crystal  method  remark  energy change on moving from the terrace to the foot of the step [eV]
a single Rh adatom at a B step (with a triangular microfacet) of Au(111)  GGA-PBEsol  the adatom is metastable, as it's lower once it enters or rearranges the surface; functionals disagree on its spin  -1.053
single Ir atom adsorbed at a close-packed step of Pt(100)  RPBE  the adatom is metastable, as it's lower once it enters or rearranges the surface; functionals disagree on its spin  -0.195